Calculated properties

## CuPtPTe$_2$ (space group No. 36), (100) biaxial strain, ε = -1%
OFR2 results
theoretical band gap: 0.00 eV

## CoLiC$_2$O$_6$ (space group No. 148)
r2SCAN results
hole mass (harmonic mean over directions): 3.371 m_e
shear modulus (Hill average): 65.19 GPa
Young's modulus (Hill average): 159.2 GPa
elastic constant C11: 287.6 GPa
elastic constant C12: 46.50 GPa